Calculated properties

We ran r2SCAN meta-GGA on Sr₂Ag₃Au in Cm and found that its bulk modulus is 51 GPa.